First-principles data

Within r2SCAN+rVV10, the band of the bend of SiH bonded to three Si (2 modes per cell) at the reacting site after the step GeH4(g) → GeH3* + H* (at neighbouring atoms of two dimers in one row (bare Si and bare Ge)) on clean Si(001)-(2×1) surface (cell area 2.4 nm²) (remark: the product may have lower forms) is found to have a harmonic wavenumber of the band's lowest mode of 618 cm-1 and a harmonic wavenumber of the band's highest mode of 632 cm-1.

Within r2SCAN+rVV10, the band of the Si-O stretch of OH bonded to Si (mixed with the bend of OH bonded to Si; motion of the slab's own bonds; 4 modes per cell) at the reacting site before the step O-H* + Hf(MeCp)2Me(OMe) → O-Hf(MeCp)2(OMe)* + CH4 on α-cristobalite SiO2(101) surface with 4.9 single silanol groups per nm² (cell area 1.6 nm²) (remark: such values missed their lab check in r2SCAN+rVV10) is found to have a harmonic wavenumber of the band's lowest mode of 891 cm-1 and a harmonic wavenumber of the band's highest mode of 952 cm-1.